First-principles data

CoZnOS [P3m1, no. 156], biaxial ε_∥ = +2.4%, (0001) plane by GGA-PBEsol => density of states within about 0.2 eV of the Fermi level 0.703 states/eV per atom, mean Fermi velocity 1.190 10⁵ m/s, spin polarisation near the Fermi level -93.82 %, largest spin moment on one atom 2.449 μB, energy relative to the unstrained cell 7.572 meV/atom, mean in-plane stress, positive in tension 3.424 GPa
zeta′-Ag2Ga, +1% biaxial (0001) strain at constant perpendicular cell length by GGA-PBE (remark: doubtful) => density of states within about 0.2 eV of the Fermi level 0.301 states/eV per atom
TiMo2CN2 [P-3m1, no. 164] by GGA-PBEsol => density of states within about 0.2 eV of the Fermi level 0.488 states/eV per atom, Drude plasma energy (mean over directions) 5.980 eV, Drude plasma energy (in the basal plane) 6.632 eV, Drude plasma energy (along c) 4.394 eV, resistivity times mean free path, ρλ (mean over directions) 7.796 10⁻¹⁶ Ω m², resistivity times mean free path, ρλ (in the basal plane) 6.407 10⁻¹⁶ Ω m²
Hf2Zr2NbN5 [I4/mmm, no. 139] by GGA-PBE => density of states within about 0.2 eV of the Fermi level 0.312 states/eV per atom
ZrMoSe3Te [P3m1, no. 156], biaxial ε_∥ = -0.8%, (0001) plane by rev-vdW-DF2 => density of states within about 0.2 eV of the Fermi level 0.564 states/eV per atom, energy relative to the unstrained cell 1.260 meV/atom, mean in-plane stress, positive in tension -0.863 GPa
tantalum nickel selenide, sheet, under an in-plane biaxial strain of +3% by GGA-PBE => density of states within about 0.2 eV of the Fermi level 0.187 states/eV per atom, energy relative to the unstrained cell 13.94 meV/atom, mean in-plane stress, positive in tension 2.019 N/m
bcc tungsten by GGA-PBEsol => density of states within about 0.2 eV of the Fermi level 0.460 states/eV per atom, mean Fermi velocity 8.226 10⁵ m/s, shear modulus (Hill average) 158.5 GPa, Young's modulus (Hill average) 408.9 GPa, elastic constant C11 547.5 GPa, elastic constant C12 212.4 GPa; vs measured: shear modulus = 151.4 GPa (single crystal), Young's modulus = 411 GPa (isotropic), C11 = 501 GPa (cubic, single crystal, 293 K), C12 = 198 GPa (bcc)
TiNbO4 [I-4m2, no. 119], +1.5% uniaxial deformation along [100] by LDA => density of states within about 0.2 eV of the Fermi level 0.671 states/eV per atom, spin polarisation near the Fermi level 36.61 %, largest spin moment on one atom 0.304 μB
NbMoS2Se2 [P3m1], -0.8% biaxial strain in the (0001) plane by PBE+D3(BJ) => density of states within about 0.2 eV of the Fermi level 0.462 states/eV per atom, energy relative to the unstrained cell 1.987 meV/atom, mean in-plane stress, positive in tension -1.866 GPa
NbMoSe3Te [P3m1, no. 156], biaxial ε_∥ = +2%, (0001) plane by optB88-vdW => density of states within about 0.2 eV of the Fermi level 0.566 states/eV per atom, energy relative to the unstrained cell 9.503 meV/atom, mean in-plane stress, positive in tension 3.296 GPa
rock-salt cadmium telluride [Fm-3m, no. 225] by GGA-PBEsol => density of states within about 0.2 eV of the Fermi level 0.448 states/eV per atom, mean Fermi velocity 5.903 10⁵ m/s
TaSi4C5 [P3m1], -0.75% biaxial strain in the (0001) plane by r²SCAN => density of states within about 0.2 eV of the Fermi level 0.266 states/eV per atom, energy relative to the unstrained cell 2.269 meV/atom, mean in-plane stress, positive in tension -4.184 GPa